DFT results

Calculations on RbAuS in Cmcm (on the lattice of CsAuS) with MGGAC yield a theoretical min. direct gap of 2.768 eV.
With MACE-MPA-0 (machine-learned potential), we obtain for LiAg$_4$I$_5$ in No. 166 an E$_{form}$ of -0.51 eV atom⁻¹.